Calculated properties

Formula & Space group & System & Method & Remark & Result \\
\hline
LuTaN2O & No. 46 & lattice fixed to that of LaTaN2O & WC & - & computed smallest direct gap 1.800 eV \\
WMo5Pt2 & P-4m2 & - & PET-OMat-S (machine-learned potential) & - & lowest zone-centre optic mode frequency (negative when imaginary) 80.88 1/cm \\
InTaF6 & No. 148 & - & PBEsol & doubtful & mh* (harmonic average over directions) 1.060 m_e \\
ZrAl2Ga & No. 139 & - & r2SCAN & - & density 5.112 g/cm³; avg. NN distance rNN 2.765 angstrom; cell length a 3.911 angstrom; c-axis lattice parameter 9.128 angstrom; average distance from the Al site to its 12 nearest neighbors 2.925 angstrom \\
Cs2ZnF5 & No. 123 & under biaxial strain of -1% in the (001) plane & r2SCAN & - & strain energy per atom 0.318 meV atom⁻¹; average in-plane normal stress (+ tensile, − compressive) -0.303 GPa \\
CaGeN & No. 129 & uniaxial [001] strain of +3% & mTASK & - & electronic DOS in a window of about ±0.2 eV centered on the Fermi energy 0.150 states/eV per atom \\
Ba2OsO6 & No. 164 & - & MACE-MPA-0 (machine-learned potential) & - & ΔEf -2.06 eV/atom \\
KSrPdAg & No. 38 & - & SevenNet-l3i5 (machine-learned potential) & - & Voigt–Reuss–Hill shear modulus 10.69 GPa; Young's modulus (Voigt–Reuss–Hill average) 27.88 GPa; ν (Hill average) 0.303; polycrystalline P-wave velocity 2.909 km s⁻¹; transverse elastic wave velocity in the polycrystal 1.546 km s⁻¹; Debye temperature (elastic) 162.6 K \\
YRu2GeSi & No. 42 & - & r2SCAN+SOC & - & cell volume per atom 17.1 Å^3/atom \\
CsKLi2Se2 & P4mm & - & MACE-MPA-0 (machine-learned potential) & - & Voigt–Reuss–Hill shear modulus 10.14 GPa; Young's modulus (Voigt–Reuss–Hill average) 24.91 GPa; elastic stiffness constant C11 41.55 GPa; elastic stiffness constant C12 6.70 GPa; elastic stiffness constant C13 9.62 GPa; elastic stiffness constant C33 15.54 GPa \\
CsClF & I4/mmm & - & HSE06+BSE & - & binding energy of the lowest Q = 0 exciton 3.359 eV; EX (lowest bright state) 3.799 eV \\
NaRhF6 & No. 148 & under biaxial strain of -2.4% in the (0001) plane & PBEsol & without LO-TO splitting & highest optical phonon frequency at Γ 643 1/cm \\
Ca3SbBrCl2 & No. 123 & - & GAM & - & ΔEf -1.58 eV/atom \\
Hf2Ti4CN3 & No. 5 & - & PET-OMat-S (machine-learned potential) & - & ΔEf -1.40 eV/atom \\
Rb4Ta3NbO12 & No. 229 & lattice fixed to that of K4Ta3NbO12 & LDA & - & computed bandgap energy 1.85 eV \\
GdScO2 & No. 166 & - & r2SCAN & - & cell volume per atom 17.4 Å^3/atom \\
Rb2KTlI4 & No. 10 & - & PET-MAD-S 1.6 (machine-learned potential) & - & cell volume per atom 47.3 Å^3/atom \\
NbNi2 & No. 71 & under biaxial strain of +1.2% in the (001) plane & HSE06 & - & computed bandgap energy 0.00 eV \\
Sr2CdPAs & No. 11 & - & r2SCAN & - & cell volume per atom 28.5 Å^3/atom \\
Tl3FBr2 & No. 71 & - & r2SCAN & - & ΔEf -1.27 eV/atom \\
Ba4RhAsBr2 & P2/m & - & r2SCAN+D3(BJ) & doubtful & mh* (harmonic average over directions) 1.328 m_e \\
TiMo5 & No. 65 & - & optB88-vdW & - & electronic DOS in a window of about ±0.2 eV centered on the Fermi energy 0.603 states/eV per atom \\
MgAl2Si2 & No. 164 & - & PBEsol & without LO-TO splitting & highest optical phonon frequency at Γ 375 1/cm \\
Hf2ZrTe3S2Se & Cm & - & r2SCAN+D3(BJ) & - & mean S–neighbor distance (3 nearest neighbors) 2.545 angstrom; mean Te–neighbor distance (3 nearest neighbors) 2.888 angstrom \\
Li2AgPSe4 & I-42m & - & r2SCAN & doubtful & CBM effective mass 0.51 m_e \\
Rh2CdIn3 & Fmmm & - & HSE06 & - & electronic DOS in a window of about ±0.2 eV centered on the Fermi energy 0.377 states/eV per atom \\
AlSiP & No. 156 & -4.5% uniaxial deformation along [0001], cell otherwise fixed & PBEsol & - & strain energy per atom 23.67 meV atom⁻¹; tension-positive uniaxial stress -8.381 GPa \\
MgGaAlSeS2Te & No. 1 & - & HSE12 & - & computed smallest direct gap 3.337 eV \\
Cs2PdS2 & No. 71 & - & PBEsol & doubtful & CBM effective mass 1.09 m_e \\
HgZnSe2 & No. 31 & - & HSE06 & - & computed bandgap energy 0.86 eV \\
In3BP4 & No. 160 & lattice fixed to that of Ga3BP4 & r2SCAN & - & lowest zone-centre optic mode frequency (negative when imaginary) -43.66 1/cm \\
ScZr2Ge6 & No. 191 & - & PET-OMat-S (machine-learned potential) & - & cell volume per atom 19.6 Å^3/atom \\